At the PBEsol+SOC + Landauer transport level, Zn impurity at the bcc W Σ9 (114)[1-10] symmetric tilt GB (substituting for W, 2.35 solute atoms per nm²) (remark: the same calculation in r2SCAN missed its lab check on pure metals' clean boundaries; may not be converged) shows a ΔRA relative to the clean boundary of -0.11 fΩ m², a specific resistance of 1.48 fΩ m², an average reflection probability R of 54.5 % and a ballistic Landauer conductance per unit area of 0.3673 ×10¹⁵ S/m². According to r2SCAN + Landauer transport, Si at the Σ9 (114)[1-10] symmetric tilt grain boundary in fcc Ir (substituting for Ir, 3.19 solute atoms per nm²) (remark: this method missed its lab check on pure metals' clean boundaries; a lower structure may exist; may not be converged) has a ΔRA relative to the clean boundary of 0.079 fΩ m², a specific resistance of 0.629 fΩ m², an average reflection probability R of 56.3 % and a ballistic Landauer conductance per unit area of 0.8956 ×10¹⁵ S/m².